orthorhombic PtNbTiSi₃ (Amm2)
functional: LDA
DOS within ~0.2 eV of E_F: 0.485 states/eV per atom

tetragonal Ga₂ZnTa (P4/mmm), at the lattice parameters of TaZnAl₂
functional: LDA
DOS within ~0.2 eV of E_F: 0.506 states/eV per atom